First-principles data

Formula	Space group	Method	Elastic constant C44 [GPa]	Poisson's ratio (Hill average)	Longitudinal speed of sound in a polycrystal [km/s]	Transverse speed of sound in a polycrystal [km/s]	Elastic Debye temperature [K]
hexagonal intermetallic Ru3Cu	No. 187	PET-OMat-S (machine-learned potential)	95.22	0.280	5.963	3.297	459.1
TiTaMo6	P4/mmm	SevenNet-l3i5 (machine-learned potential)	30.66	0.414	5.168	1.980	264.7